crystal & space group & case & method & remark & isotropic part of the ²⁹Si hyperfine tensor [MHz] & b(²⁹Si) (A∥ = a + 2b) [MHz] \\
\hline
diamond cubic Si & Fd-3m & substitutional W impurity, charge 0, spin 1, about Td symmetry, nucleus: Si with 4 Si at 2.36 Å, 3.88 Å from the atom with the most spin, mean of 12 alike & PBEsol on HSE06 geometries & the isotropic part lacks core polarization & -20.9 & -1.22 \\